First-principles data

Within r²SCAN with half a core hole, an O atom (neighbours Ga at 1.87 Å (which has 4 O), Zn at 1.99 Å (4 O), Zn at 2.07 Å (4 O), Zn at 2.15 Å (6 O)) in amorphous InGaZnO4 (cooled at 270 K/ps) (defect-free, quenched sample 4, 1 eV broadening, energy scale calibrated to ZnO's measured peak) (remark: not checked against measurements; a learned potential made the glass) is found to have a peak absorption cross section at the oxygen K edge (1st peak out of 3) of 1.07 Mb, an O K-edge absorption cross section at the 2nd of 3 peaks of 1.48 Mb and an O K-edge XANES intensity at the top of peak 3 of 3 (as a cross section) of 0.40 Mb.